Computed values

PBEsol run on NbRh (P2/m) (remark: not checked against measurements; the lattice has imaginary phonons at 295 K in one or more functionals) finished: ballistic-limit conductance per cross-sectional area, current crossing the (001) plane = 0.780 ×10¹⁵ S/m², ballistic-limit conductance per cross-sectional area, current crossing the (100) plane = 1.06 ×10¹⁵ S/m², ballistic-limit conductance per cross-sectional area, current crossing the (010) plane = 1.04 ×10¹⁵ S/m², ballistic-limit conductance per cross-sectional area, current crossing the (110) plane = 1.11 ×10¹⁵ S/m², ballistic-limit conductance per cross-sectional area, current crossing the (101) plane = 0.919 ×10¹⁵ S/m², ballistic-limit conductance per cross-sectional area, current crossing the (011) plane = 1.03 ×10¹⁵ S/m²
HSE06 run on Sn2LaLi (#63), r²SCAN geometry, c < a < b setting finished: ballistic-limit conductance per cross-sectional area, current crossing the (001) plane = 0.273 ×10¹⁵ S/m², ballistic-limit conductance per cross-sectional area, current crossing the (100) plane = 0.281 ×10¹⁵ S/m², ballistic-limit conductance per cross-sectional area, current crossing the (010) plane = 0.121 ×10¹⁵ S/m², ballistic-limit conductance per cross-sectional area, current crossing the (110) plane = 0.276 ×10¹⁵ S/m², ballistic-limit conductance per cross-sectional area, current crossing the (101) plane = 0.257 ×10¹⁵ S/m², ballistic-limit conductance per cross-sectional area, current crossing the (011) plane = 0.268 ×10¹⁵ S/m²
TASK run on InHfCu2 (#225) (remark: not checked against measurements) finished: ballistic-limit conductance per cross-sectional area, current crossing the (001) plane = 0.554 ×10¹⁵ S/m², ballistic-limit conductance per cross-sectional area, current crossing the (110) plane = 0.587 ×10¹⁵ S/m², ballistic-limit conductance per cross-sectional area, current crossing the (111) plane = 0.629 ×10¹⁵ S/m², orientation-averaged ballistic conductance per unit area = 0.594 ×10¹⁵ S/m²
LAK run on HgY (#221), structure optimized with r2SCAN finished: ballistic-limit conductance per cross-sectional area, current crossing the (001) plane = 0.534 ×10¹⁵ S/m², ballistic-limit conductance per cross-sectional area, current crossing the (110) plane = 0.612 ×10¹⁵ S/m², ballistic-limit conductance per cross-sectional area, current crossing the (111) plane = 0.637 ×10¹⁵ S/m²